Task: estimate the DFT (LDA) result for Co2Ag3Al3 (space group P4/mmm, no. 123).
Answer: net magnetization 0.07 μ_B/atom

Q: What does rev-vdW-DF2 give for NdS3 (space group Cmcm, no. 63)?
A: The atomic volume is 20.4 Å³/atom.

Task: estimate the AM05 result for FeSi5 (space group I4/mcm) (-1% biaxial strain in the (001) plane).
Answer: N(E) within ~0.4 eV of EF 0.483 states/eV per atom

Q: What does PET-MAD-S 1.6 (machine-learned potential) give for WAlS4 (space group Cmmm, no. 65)?
A: The lowest zone-center optical phonon frequency (negative if imaginary) is -40.46 1/cm.